Simulation summary

compound  symmetry  method  remark  Li₂S–Na₂S mixing energy (Pnma endmembers as reference) [meV atom⁻¹]
Na5Li3S4  Pm  HSE06  doubtful: the cell and its end members may not have kept one structure  2.801
Na3Li5S4  Pm  r2SCAN+D3(BJ)-ATM  doubtful: the cell and its end members may not have kept one structure  34.44